Relaxed structures from a DFT study of these cases:
- an N dangling bond (backed by three Si) with added F near the interface of Si3N4 on Si(111)
- an N dangling bond (backed by three Si) near the interface of Si3N4 on Si(111)

They can include metastable forms and reference structures, such as a clean host or a free molecule. Learned potentials proposed many of the starting structures, and made any amorphous part.

A periodic cell (FH25N83Si172, charge +1), relaxed in r2SCAN:
281
Lattice="11.5491 0 0 0 13.3358 0 -0.9832 0.6514 26.3475" pbc="T T T"
Si 1.616 3.388 0.503
Si 7.438 6.512 0.463
Si 11.155 6.684 0.484
Si 3.627 6.935 0.564
Si 11.232 0.306 0.742
Si 5.274 3.614 0.719
Si 1.791 10.181 0.669
Si 5.689 10.207 0.735
Si 3.511 0.185 0.77
Si 9.328 10.239 0.932
Si 9.356 3.388 1.005
Si 7.507 0.202 1.184
Si 1.657 5.691 1.183
Si 11.324 8.999 1.284
Si 7.482 8.856 1.396
Si 5.45 5.774 1.535
Si 3.688 9.102 1.468
Si 1.588 12.398 1.492
Si 3.49 2.382 1.576
Si 7.263 2.497 1.625
Si 9.331 5.667 1.6
Si 5.482 12.41 1.556
Si 11.331 2.409 1.726
Si 9.444 12.416 1.818
Si 1.68 5.696 3.668
Si 11.331 9.02 3.732
Si 7.456 8.987 3.799
Si 3.642 9.059 3.825
Si 3.562 2.392 3.921
Si 9.359 5.719 3.937
Si 5.518 5.757 3.896
Si 1.64 12.403 3.866
Si 5.494 12.418 3.896
Si 7.392 2.433 3.959
Si 11.312 2.386 4.034
Si 9.435 12.394 4.096
Si 1.698 7.909 4.541
Si 3.572 4.625 4.635
Si 9.404 7.955 4.627
Si 3.578 11.278 4.614
Si 7.428 11.253 4.607
Si 5.49 1.294 4.717
Si 7.423 4.638 4.722
Si 11.324 4.635 4.653
Si 5.53 7.962 4.683
Si 11.343 11.216 4.692
Si 1.675 1.261 4.752
Si 9.335 1.31 4.754
Si 1.696 7.912 6.933
Si -0.253 4.614 7.018
Si 3.59 4.604 7.021
Si 9.382 7.946 6.989
Si 5.519 7.959 7.034
Si -0.227 11.275 7.028
Si 3.594 11.279 6.956
Si 7.415 11.28 6.98
Si 1.68 1.274 7.096
Si 5.514 1.291 7.064
Si 9.339 1.287 7.101
Si 7.445 4.624 7.062
Si 1.693 10.146 7.717
Si 9.357 10.181 7.712
Si 1.654 3.515 7.847
Si -0.234 6.831 7.759
Si 3.605 6.811 7.801
Si 7.439 6.847 7.795
Si 5.499 10.189 7.799
Si -0.263 13.516 7.845
Si 3.611 13.471 7.802
Si 5.532 3.516 7.86
Si 9.36 3.503 7.863
Si 7.407 13.491 7.869
Si 1.688 10.178 10.038
Si 9.353 10.182 10.033
Si -0.234 6.819 10.106
Si 7.418 6.831 10.14
Si 3.628 13.46 10.134
Si 1.641 3.52 10.222
Si 5.566 3.51 10.244
Si 9.344 3.479 10.238
Si 3.625 6.784 10.168
Si 5.494 10.188 10.16
Si -0.259 13.55 10.215
Si 7.398 13.483 10.263
Si -0.254 9.078 10.714
Si 3.605 2.359 10.819
Si 3.555 9.023 10.829
Si 7.447 9.069 10.827
Si 9.355 5.738 10.869
Si 1.687 12.392 10.874
Si 9.368 12.367 10.888
Si 1.68 5.755 11.005
Si -0.284 2.442 11.114
Si 5.549 5.723 11.1
Si 5.47 12.358 11.113
Si 7.444 2.349 11.158
Si -0.283 9.081 13.002
Si 3.591 2.352 13.11
Si 3.467 9.043 13.139
Si 7.398 9.081 13.141
Si 9.353 5.802 13.187
Si 9.371 12.34 13.212
Si 1.659 12.448 13.21
Si 1.766 5.805 13.392
Si -0.306 2.568 13.548
Si 5.591 5.731 13.54
Si 7.464 2.31 13.634
Si 5.394 12.312 13.551
Si 9.357 8.043 13.866
Si -0.21 11.252 13.893
Si 1.652 1.361 14.016
Si 5.433 8.086 13.967
Si 7.441 11.239 14.026
Si 3.635 4.483 14.063
Si 1.52 8.059 14.072
Si -0.257 5.029 14.2
Si 3.375 11.121 14.163
Si 9.529 1.064 14.294
Si 5.306 1.215 14.305
Si 7.629 4.661 14.335
H 7.626 11.024 15.497
N 9.661 8.213 15.589
N 5.398 8.707 15.585
N 0.132 11.222 15.641
N 1.93 1.456 15.73
N 3.52 3.881 15.669
H 7.135 2.167 15.773
N -0.549 5.863 15.824
N 1.021 8.427 15.801
N 2.982 10.444 15.805
N 9.848 13.596 15.873
N 4.755 1.235 16.04
N 8.083 4.819 16.039
H 9.359 9.113 15.955
H 6.162 8.382 16.175
Si 3.32 2.249 16.289
Si -0.44 7.609 16.304
Si 1.315 10.1 16.322
H 1.522 0.772 16.37
Si 9.709 5.008 16.637
Si 4.292 9.55 16.581
H -0.327 3.149 16.651
Si -0.598 12.399 16.667
N 7.148 2.266 16.789
N 10.261 3.384 16.871
Si 4.015 4.399 17.25
N 7.034 13.025 17.224
Si 8.751 13.361 17.19
Si 5.93 1.169 17.315
Si 7.09 3.955 17.257
H 3.233 7.584 17.434
N 5.615 4.63 17.506
H 8.145 7.853 17.531
N 5.204 10.564 17.626
H 3.474 12.55 17.635
H 1.968 5.394 17.65
N 3.664 8.457 17.73
N 9.656 11.918 17.689
N 0.625 13.055 17.755
N 3.25 2.875 17.87
N 2.907 5.516 18.015
N 10.812 8.154 18.04
N 0.98 10.39 18.035
Si 6.584 11.52 17.986
H 0.306 0.572 18.208
N 9.565 5.806 18.164
Si 9.622 2.72 18.299
Si 9.247 7.434 18.388
N 9.314 1.046 18.456
N 7.814 10.392 18.549
N 3.178 12.17 18.53
N 8.151 3.61 18.649
Si 1.517 11.925 18.722
H 10.2 5.441 18.867
N 5.148 1.487 18.99
Si 0.063 9.319 19.034
Si 4.419 11.129 19.095
H 0.18 3.415 19.161
Si 9.227 11.209 19.153
Si 4.41 8.337 19.25
Si 3.773 2.578 19.425
N -0.612 2.854 19.449
N 6.111 8.136 19.381
N 5.808 12.145 19.377
H 7.295 0.935 19.532
Si 3.061 5.554 19.722
Si 7.318 9.28 19.695
H 1.765 1.506 19.933
Si 8.735 0.636 19.985
N 8.46 7.799 19.991
N 10.329 10.145 20.018
N 3.706 7.088 20.122
Si 5.816 13.688 20.064
Si 7.8 4.21 20.171
N 4.038 9.761 20.177
N 4.062 4.16 20.267
N 6.605 5.435 20.278
N 1.154 8.956 20.351
N 8.587 12.32 20.37
N 2.483 1.981 20.474
N 1.518 6.081 20.524
Si 6.822 7.033 20.469
N 1.464 11.939 20.471
Si 2.208 7.66 20.813
H 9.073 7.886 20.808
N 9.301 4.518 20.942
Si 10.386 3.148 21.023
N 9.15 1.806 21.17
N 6.783 3.273 21.239
Si 5.502 4.438 21.216
N 7.199 9.957 21.248
Si 1.34 10.417 21.371
F 5.014 11.449 21.4
N 4.398 12.814 21.433
N 6.518 0.734 21.602
Si 2.658 12.458 21.686
N 0.398 3.87 21.796
Si 10.219 10.049 21.801
Si 7.799 11.525 21.792
Si 0.701 5.547 21.916
Si 7.614 2.016 22.001
Si 3.783 9.632 22.014
N 6.54 7.363 22.147
Si 2.077 2.049 22.183
N 2.753 8.24 22.353
N 2.706 10.889 22.351
Si 9.439 5.031 22.533
N 0.152 10.386 22.532
N -0.801 6.164 22.55
Si 6.605 8.973 22.576
N 9.171 11.128 22.646
Si 5.602 13.213 22.721
N 2.541 13.761 22.696
N 9.615 8.65 22.771
N 5.185 5.026 22.859
H 2.674 5.514 23.048
N 5.089 9.566 23.084
N 6.65 11.968 23.136
N 0.62 1.884 23.197
N 3.337 2.756 23.245
N 8.071 5.508 23.327
N 1.746 5.874 23.272
N 9.967 3.584 23.38
Si 6.473 6.124 23.393
Si 0.115 3.496 23.501
N 7.819 1.933 23.686
Si 10.513 7.444 23.668
Si 2.012 7.536 23.77
Si 8.932 9.875 23.827
Si 3.321 1.152 24.035
Si 4.389 3.92 24.009
N 4.992 0.668 24.082
N 0.457 8.179 24.137
N 7.301 9.524 24.101
Si 5.976 10.666 24.109
Si 0.22 9.913 24.198
Si 6.386 1.633 24.63
Si 9.15 2.671 24.603
Si 0.596 1.692 24.91
N 5.631 3.093 24.881
N 10.203 10.119 24.932
Si 8.368 5.707 25.016
H 3.953 7.928 24.973
H 2.086 11.108 25.006
N 9.699 6.87 25.142
N 0.641 3.475 25.165
H 6.297 3.787 25.216
N 6.742 6.451 25.155
N 2.986 7.683 25.168
N 1.153 10.82 25.275
H 10.154 11.047 25.337
H 4.994 12.277 25.277
N 2.185 0.992 25.367
N 10.361 1.458 25.352
N 3.839 4.71 25.407
H 3.22 5.508 25.356
N 5.06 11.266 25.392
N 8.572 4.04 25.599
H 7.684 13.396 25.605
H 8.167 11.284 25.839
N 7.115 0.845 25.902

A periodic cell (FH25N83Si172, charge +1), relaxed in r2SCAN:
281
Lattice="11.5491 0 0 0 13.3358 0 -0.9832 0.6514 26.3475" pbc="T T T"
Si 11.123 6.677 0.445
Si 1.613 3.368 0.509
Si 7.418 6.498 0.461
Si 3.586 6.884 0.637
Si 1.812 10.161 0.638
Si 11.223 0.302 0.72
Si 5.27 3.585 0.702
Si 3.492 0.179 0.774
Si 5.709 10.244 0.817
Si 9.329 10.232 0.931
Si 9.334 3.381 1.02
Si 7.504 0.189 1.154
Si 1.613 5.668 1.216
Si 11.331 8.997 1.22
Si 7.492 8.846 1.425
Si 3.706 9.091 1.472
Si 1.582 12.383 1.486
Si 3.493 2.374 1.589
Si 7.259 2.475 1.632
Si 5.451 5.742 1.554
Si 9.324 5.668 1.609
Si 5.469 12.442 1.614
Si 11.328 2.402 1.728
Si 9.444 12.414 1.805
Si 1.659 5.677 3.681
Si 11.334 9.003 3.69
Si 3.643 9.046 3.823
Si 7.464 8.972 3.812
Si 3.563 2.378 3.925
Si 5.517 5.734 3.904
Si 9.354 5.71 3.938
Si 1.637 12.388 3.851
Si 5.491 12.425 3.933
Si 7.388 2.413 3.96
Si 11.305 2.372 4.031
Si 9.431 12.386 4.082
Si 1.696 7.9 4.537
Si 3.567 4.613 4.642
Si 9.421 7.947 4.631
Si 7.434 11.245 4.615
Si 3.578 11.269 4.621
Si 1.678 1.247 4.748
Si 5.494 1.296 4.749
Si 7.428 4.619 4.729
Si 11.317 4.62 4.672
Si 5.536 7.948 4.686
Si 11.346 11.199 4.668
Si 9.336 1.297 4.764
Si 1.697 7.898 6.925
Si -0.254 4.596 7.031
Si 3.59 4.586 7.021
Si 5.521 7.944 7.031
Si 9.392 7.931 6.985
Si -0.218 11.268 6.998
Si 3.595 11.267 6.957
Si 7.421 11.271 6.98
Si 1.685 1.262 7.089
Si 5.518 1.282 7.083
Si 9.343 1.273 7.105
Si 7.449 4.601 7.064
Si 1.698 10.134 7.713
Si 9.38 10.175 7.694
Si -0.223 6.818 7.77
Si 3.609 6.798 7.798
Si 7.45 6.83 7.788
Si 5.508 10.18 7.8
Si -0.25 13.503 7.844
Si 3.619 13.461 7.813
Si 1.662 3.501 7.86
Si 5.537 3.506 7.877
Si 9.368 3.487 7.883
Si 7.418 13.48 7.885
Si 1.696 10.17 10.027
Si 9.387 10.183 10.001
Si -0.225 6.803 10.111
Si 7.424 6.809 10.125
Si 3.641 13.445 10.14
Si 1.65 3.505 10.231
Si 3.625 6.761 10.157
Si 5.501 10.18 10.154
Si -0.242 13.543 10.21
Si 5.572 3.489 10.252
Si 9.352 3.458 10.253
Si 7.405 13.47 10.271
Si -0.229 9.067 10.724
Si 3.565 9.005 10.818
Si 7.49 9.063 10.76
Si 3.617 2.343 10.854
Si 9.368 5.725 10.879
Si 1.707 12.382 10.885
Si 9.395 12.361 10.89
Si 1.691 5.742 11.026
Si -0.262 2.43 11.138
Si 5.556 5.707 11.097
Si 5.488 12.347 11.135
Si 7.456 2.338 11.188
Si -0.265 9.075 13.007
Si 7.455 9.081 13.045
Si 3.604 2.318 13.146
Si 3.454 9.016 13.117
Si 9.342 5.792 13.191
Si 9.386 12.33 13.204
Si 1.683 12.432 13.215
Si 1.76 5.796 13.41
Si 5.584 5.709 13.522
Si -0.29 2.567 13.565
Si 5.401 12.284 13.567
Si 7.468 2.284 13.657
Si 5.497 8.092 13.844
Si 9.387 8.044 13.874
Si -0.176 11.251 13.908
Si 7.471 11.219 14.008
Si 1.677 1.342 14.073
Si 3.648 4.457 14.101
Si 1.535 8.052 14.121
Si -0.26 5.052 14.246
Si 3.395 11.088 14.177
Si 9.565 1.059 14.31
Si 5.324 1.187 14.371
Si 7.633 4.665 14.356
N 5.59 8.9 15.344
H 7.701 10.998 15.466
N 9.657 8.243 15.587
N 0.175 11.223 15.633
N 3.537 3.867 15.693
N 1.968 1.428 15.773
H 7.005 2.248 15.789
N -0.585 5.9 15.818
N 1.007 8.423 15.81
H 6.491 8.873 15.812
N 3.003 10.359 15.766
N 9.88 13.584 15.844
N 8.051 4.873 16.039
H 9.327 9.128 15.964
N 4.783 1.224 16.081
Si 3.352 2.242 16.34
Si -0.458 7.633 16.35
Si 1.349 10.087 16.342
H 1.451 0.856 16.452
Si 4.444 9.546 16.459
H -0.336 3.267 16.713
Si 9.675 5.059 16.651
Si -0.581 12.378 16.676
N 7.099 2.342 16.799
N 10.214 3.425 16.803
H 4.635 7.341 16.987
N 5.301 10.815 17.2
N 7.098 13.091 17.23
Si 8.797 13.38 17.185
Si 7.05 4.017 17.272
Si 3.975 4.422 17.299
Si 5.965 1.181 17.4
N 4.099 8.12 17.363
H 3.279 12.955 17.38
N 5.586 4.727 17.469
H 8.144 7.888 17.54
N 9.64 11.895 17.639
H 2.729 6.404 17.663
N 0.567 13.08 17.779
N 3.294 2.88 17.91
Si 6.639 11.55 17.92
N 0.995 10.41 18.023
N 2.832 5.469 18.052
N 10.804 8.188 18.063
N 9.546 5.857 18.172
N 3.147 12.432 18.233
H 0.12 0.505 18.288
Si 9.594 2.762 18.256
N 9.396 1.077 18.408
Si 9.215 7.484 18.44
N 8.119 3.659 18.643
N 7.805 10.376 18.552
Si 4.344 11.27 18.624
Si 1.584 11.972 18.677
H 10.143 5.45 18.886
N 5.159 1.446 19.048
Si 4.333 8.426 19.045
H 0.154 3.543 19.088
Si 0.093 9.352 19.058
Si 9.219 11.212 19.129
N 3.653 9.931 19.223
N 5.762 12.066 19.289
N -0.635 2.974 19.367
N 6.039 8.189 19.416
H 7.355 1.119 19.529
Si 3.78 2.559 19.48
Si 3.032 5.601 19.743
Si 7.232 9.335 19.746
Si 8.7 0.678 19.92
H 1.784 1.444 19.955
N 3.601 7.207 20.013
N 8.403 7.841 20.026
N 10.355 10.191 20.003
Si 5.58 13.51 20.142
Si 7.741 4.205 20.191
N 4.03 4.173 20.285
N 8.583 12.339 20.287
N 6.572 5.456 20.356
N 1.157 8.975 20.398
N 1.613 11.949 20.425
N 2.467 1.956 20.508
Si 6.74 7.082 20.506
N 1.533 6.11 20.636
H 9.011 7.933 20.847
Si 10.364 3.184 20.945
Si 2.207 7.693 20.878
N 9.232 4.508 20.961
N 9.189 1.826 21.137
N 6.721 3.211 21.22
Si 5.468 4.417 21.24
F 4.642 9.17 21.288
N 7.117 10.007 21.307
Si 1.435 10.457 21.335
N 4.431 12.958 21.303
N 6.668 0.538 21.546
Si 2.859 12.437 21.623
N 0.26 3.911 21.768
Si 10.253 10.158 21.777
Si 7.737 11.611 21.756
Si 7.617 1.945 21.941
Si 0.584 5.563 21.91
Si 2.101 1.903 22.211
N 6.495 7.408 22.211
N 2.832 10.828 22.301
Si 9.397 5.034 22.541
N 10.636 6.246 22.49
N 2.657 8.111 22.54
N 0.212 10.457 22.506
Si 3.735 9.453 22.57
N 9.16 11.236 22.591
Si 5.534 13.124 22.6
Si 6.524 9.028 22.676
N 9.627 8.763 22.759
N 2.453 13.612 22.779
N 5.157 4.993 22.887
N 6.53 11.875 23.115
N 0.634 1.94 23.196
N 3.341 2.673 23.254
H 2.4 5.289 23.305
N 8.01 5.484 23.335
N 1.496 5.749 23.407
Si 6.426 6.129 23.397
Si 0.12 3.554 23.5
N 9.971 3.675 23.49
Si 10.424 7.497 23.639
N 5.057 9.455 23.596
N 7.818 1.925 23.651
Si 8.951 9.996 23.787
Si 1.844 7.408 23.891
N 5 0.608 24.012
Si 3.324 1.051 24.029
Si 4.388 3.847 24.008
N 0.357 8.197 24.196
N 7.37 9.584 24.158
Si 0.221 9.954 24.161
Si 6.025 10.694 24.28
Si 6.375 1.564 24.561
Si 9.123 2.683 24.594
Si 0.605 1.704 24.898
N 5.611 3.012 24.9
N 10.22 10.259 24.906
Si 8.32 5.687 25.006
H 3.82 7.858 25.001
H 2.068 11.229 24.965
N 9.64 6.867 25.127
N 0.654 3.458 25.199
H 6.292 3.7 25.22
N 6.703 6.443 25.177
N 2.885 7.54 25.248
H 10.206 11.216 25.243
H 3.348 5.557 25.344
N 1.206 10.793 25.263
N 2.182 0.97 25.388
N 10.352 1.459 25.353
N 3.842 4.673 25.404
H 5.151 12.412 25.422
N 8.504 4.028 25.628
N 5.174 11.403 25.551
H 7.679 13.358 25.6
N 7.09 0.8 25.871
H 8.146 11.302 25.857

A periodic cell (FH25N83Si172, charge +1), relaxed in HSE06:
281
Lattice="11.5491 0 0 0 13.3358 0 -0.9832 0.6514 26.3475" pbc="T T T"
Si 1.623 3.361 0.508
Si 7.435 6.498 0.478
Si 11.143 6.678 0.465
Si 11.243 0.296 0.723
Si 5.291 3.575 0.72
Si 3.601 6.88 0.657
Si 1.816 10.159 0.655
Si 3.511 0.17 0.773
Si 5.715 10.221 0.808
Si 9.343 10.224 0.94
Si 9.357 3.373 1.005
Si 7.514 0.182 1.158
Si 1.623 5.657 1.222
Si 11.339 8.988 1.259
Si 7.498 8.838 1.424
Si 3.704 9.083 1.478
Si 1.592 12.378 1.485
Si 3.496 2.363 1.58
Si 7.275 2.469 1.621
Si 5.458 5.732 1.559
Si 9.334 5.654 1.6
Si 5.482 12.419 1.602
Si 11.335 2.391 1.721
Si 9.454 12.41 1.805
Si 1.667 5.675 3.69
Si 11.338 9.003 3.715
Si 3.648 9.046 3.834
Si 7.468 8.97 3.817
Si 3.565 2.376 3.922
Si 5.524 5.733 3.913
Si 9.363 5.704 3.939
Si 1.641 12.384 3.861
Si 5.498 12.414 3.929
Si 7.396 2.414 3.955
Si 11.315 2.37 4.03
Si 9.439 12.385 4.085
Si 1.7 7.895 4.541
Si 3.571 4.606 4.637
Si 9.418 7.939 4.63
Si 7.437 11.241 4.609
Si 3.579 11.265 4.623
Si 1.678 1.244 4.746
Si 5.494 1.289 4.727
Si 7.431 4.617 4.729
Si 11.319 4.614 4.668
Si 5.537 7.944 4.687
Si 11.341 11.198 4.683
Si 9.339 1.298 4.752
Si 1.698 7.902 6.931
Si -0.251 4.598 7.03
Si 3.593 4.588 7.019
Si 5.525 7.947 7.036
Si 9.394 7.932 6.99
Si -0.231 11.262 7.023
Si 3.596 11.269 6.965
Si 7.425 11.27 6.979
Si 1.684 1.263 7.089
Si 5.519 1.283 7.066
Si 9.342 1.28 7.096
Si 7.453 4.61 7.07
Si 1.69 10.136 7.714
Si 9.358 10.163 7.72
Si -0.225 6.817 7.765
Si 3.608 6.797 7.79
Si 7.449 6.838 7.794
Si 5.508 10.179 7.797
Si -0.261 13.507 7.831
Si 3.615 13.466 7.8
Si 1.661 3.501 7.852
Si 5.535 3.502 7.858
Si 9.366 3.49 7.876
Si 7.413 13.482 7.865
Si 1.685 10.174 10.032
Si 9.35 10.165 10.044
Si -0.223 6.809 10.11
Si 7.429 6.827 10.139
Si 3.634 13.462 10.13
Si 1.653 3.512 10.227
Si 5.573 3.488 10.234
Si 3.628 6.769 10.152
Si 5.504 10.184 10.158
Si -0.257 13.551 10.197
Si 9.354 3.472 10.25
Si 7.405 13.48 10.254
Si -0.25 9.067 10.718
Si 3.612 2.353 10.841
Si 3.561 9.014 10.791
Si 1.688 12.396 10.849
Si 9.364 5.734 10.873
Si 7.441 9.057 10.861
Si 9.376 12.36 10.866
Si 1.689 5.747 11.012
Si -0.269 2.437 11.12
Si 5.557 5.7 11.06
Si 5.478 12.36 11.102
Si 7.451 2.342 11.163
Si -0.277 9.077 13.006
Si 3.61 2.356 13.142
Si 3.48 9.033 13.092
Si 9.364 5.812 13.192
Si 7.387 9.075 13.19
Si 9.377 12.352 13.183
Si 1.648 12.481 13.177
Si 1.779 5.805 13.402
Si 5.606 5.683 13.478
Si 5.401 12.33 13.533
Si 7.478 2.306 13.637
Si -0.285 2.581 13.555
Si 5.414 8 13.928
Si 9.365 8.05 13.891
Si -0.205 11.263 13.858
Si 7.448 11.259 14.009
Si 1.675 1.378 14.051
Si 3.647 4.487 14.088
Si 1.539 8.063 14.066
Si 3.367 11.137 14.064
Si -0.251 5.044 14.213
Si 9.54 1.076 14.266
Si 5.327 1.22 14.34
Si 7.646 4.658 14.328
H 7.658 11.087 15.48
N 9.683 8.235 15.609
N 5.173 8.347 15.616
N 0.148 11.248 15.603
N 3.567 3.914 15.704
N 2.976 10.436 15.696
N 1.988 1.468 15.757
H 7.059 2.241 15.793
N -0.546 5.894 15.825
N 1.049 8.436 15.803
N 9.861 13.607 15.827
N 8.075 4.858 16.027
H 9.369 9.128 15.974
N 4.799 1.25 16.072
Si 3.376 2.278 16.313
Si -0.421 7.627 16.315
H 5.688 7.777 16.279
Si 1.315 10.127 16.266
H 1.442 0.941 16.439
Si 4.38 9.64 16.357
Si 9.695 5.058 16.635
Si -0.606 12.41 16.625
H -0.314 3.248 16.672
N 7.138 2.331 16.803
N 10.256 3.439 16.842
N 5.34 10.833 17.088
N 7.106 13.102 17.25
Si 8.8 13.417 17.174
Si 7.096 4.012 17.271
Si 4.042 4.437 17.296
H 3.214 13.014 17.319
Si 5.97 1.2 17.375
N 5.639 4.716 17.54
H 8.189 7.969 17.563
N 9.638 11.918 17.623
H 2.005 5.524 17.663
H 2.804 8.436 17.704
N 3.725 8.857 17.828
N 0.539 13.09 17.761
N 3.317 2.897 17.9
Si 6.691 11.542 17.877
N 1.038 10.406 17.991
N 2.932 5.545 18.065
N 10.861 8.18 18.056
N 3.112 12.412 18.123
N 9.542 5.865 18.157
H 0.068 0.488 18.286
Si 9.638 2.762 18.276
N 9.422 1.077 18.416
Si 9.276 7.494 18.407
Si 4.377 11.364 18.447
N 7.834 10.378 18.541
N 8.167 3.654 18.647
Si 1.549 11.989 18.631
H 10.008 5.405 18.93
N 5.165 1.43 19.032
Si 0.119 9.362 19.029
N 3.715 9.847 18.97
H 0.146 3.566 19.142
Si 9.249 11.237 19.113
N 5.734 12.027 19.237
N -0.6 2.941 19.41
N 6.146 8.163 19.425
Si 4.496 8.427 19.436
H 7.356 1.124 19.503
Si 3.806 2.57 19.464
Si 7.35 9.323 19.749
Si 3.072 5.588 19.763
Si 8.7 0.684 19.912
H 1.688 1.74 19.915
N 8.485 7.84 20.032
N 10.386 10.2 19.987
N 3.652 7.181 20.13
Si 5.6 13.501 20.116
Si 7.781 4.174 20.193
N 4.082 4.19 20.284
N 8.583 12.338 20.275
N 6.634 5.445 20.369
N 1.228 8.993 20.358
N 1.663 11.931 20.375
N 2.484 1.977 20.499
Si 6.871 7.05 20.54
N 1.547 6.102 20.617
H 9.104 7.934 20.843
Si 2.189 7.676 20.915
Si 10.379 3.165 20.987
N 9.267 4.507 20.958
N 9.194 1.815 21.136
F 4.568 9.265 21.125
N 6.747 3.198 21.219
Si 5.514 4.419 21.255
N 7.149 10 21.286
Si 1.435 10.473 21.324
N 4.457 12.939 21.269
N 6.687 13.855 21.513
Si 2.873 12.469 21.593
Si 7.76 11.618 21.748
N 0.3 3.904 21.783
Si 10.269 10.155 21.772
Si 7.633 1.929 21.946
Si 0.613 5.554 21.927
Si 2.12 1.921 22.208
N 6.538 7.408 22.204
N 2.848 10.847 22.257
Si 9.425 5.026 22.544
N 10.665 6.239 22.497
N 2.672 8.141 22.539
N 0.229 10.453 22.494
Si 3.729 9.479 22.556
N 9.178 11.232 22.574
Si 5.55 13.124 22.579
N 9.647 8.764 22.75
Si 6.609 9.022 22.67
N 2.486 13.627 22.751
N 5.196 4.994 22.891
N 6.552 11.874 23.083
N 0.652 1.915 23.187
N 3.363 2.676 23.25
H 2.437 5.302 23.324
N 8.05 5.498 23.336
N 9.975 3.623 23.437
N 1.545 5.782 23.388
Si 6.464 6.12 23.419
Si 0.125 3.516 23.502
N 5.106 9.474 23.471
N 7.834 1.891 23.646
Si 10.444 7.492 23.652
Si 8.978 10.002 23.785
Si 1.869 7.419 23.909
N 5.014 0.6 23.984
Si 3.339 1.056 24.026
Si 4.418 3.841 24.018
N 7.392 9.593 24.142
N 0.38 8.204 24.172
Si 0.235 9.956 24.167
Si 6.042 10.698 24.249
Si 6.392 1.541 24.561
Si 9.144 2.659 24.593
Si 0.623 1.693 24.9
N 5.635 2.992 24.885
N 10.236 10.249 24.893
Si 8.353 5.687 25.021
H 3.852 7.815 25.018
H 2.065 11.243 24.986
N 9.669 6.872 25.13
N 0.66 3.455 25.178
H 6.306 3.668 25.243
N 6.736 6.448 25.174
N 10.373 1.451 25.343
N 2.904 7.545 25.255
N 1.208 10.792 25.267
H 10.218 11.174 25.301
N 2.2 0.961 25.375
N 3.885 4.668 25.407
H 3.38 5.544 25.357
H 5.141 12.369 25.404
N 5.154 11.358 25.511
N 8.54 4.018 25.604
H 7.706 13.348 25.616
N 7.094 0.776 25.868
H 8.172 11.278 25.853
